Calculated properties

Q: What does r2SCAN+rVV10 with HSE06 band edges give for Im-3m Nb(111) on P-3m1 La2O2Se(0001) (remark: this method failed a lab check: a barrier's change between two metals on one substrate)?
A: The ΦBn is 0.85 eV and the ΦBp is 2.41 eV.

Q: What does r2SCAN+rVV10 with HSE06 band edges give for a V₂GaC(0001)/Te(10-10) stack (remark: this method failed a lab check: a barrier's change between two metals on one substrate)?
A: The ΦBn is 0.24 eV and the ΦBp is 0.17 eV.

Task: estimate the r2SCAN with HSE06 band edges result for TiN on 3C-SiC(110) (remark: this method failed its lab check).
Answer: ΦBn 0.36 eV and ΦBp 1.86 eV

Experiment gives In on GaSb a Schottky barrier for electrons of 0.6 eV (300 K, n-type; average where reported values spread).
Task: estimate the r2SCAN with HSE06 band edges result for the In/GaSb(100) interface (remark: this method failed a lab check: a barrier's change between two contacts on one III–V crystal; this method failed a lab check: a barrier's change between two nitrides or other such compounds on Si or Ge).
Answer: ΦBn 0.55 eV and ΦBp -0.01 eV

Task: estimate the r2SCAN with HSE06 band edges result for the RhSn/SiGe(110) interface (remark: this method failed its lab check).
Answer: ΦBn 0.74 eV and ΦBp 0.29 eV

Q: What does r2SCAN with HSE06 band edges give for WSi2 on Si(110), with segregated Y (remark: this method failed its lab check)?
A: The ΦBn is 0.54 eV and the ΦBp is 0.58 eV.

Q: What does r2SCAN+rVV10 with HSE06 band edges give for a FePt(101)/rhombohedral MoS₂(0001) stack (remark: this method failed a lab check: a barrier's change between two metals on one substrate)?
A: The ΦBn is 0.51 eV and the ΦBp is 0.90 eV.

Task: estimate the r2SCAN with HSE06 band edges result for ZrGa2 on SiGe(110) (remark: this method failed its lab check).
Answer: ΦBn 0.58 eV and ΦBp 0.46 eV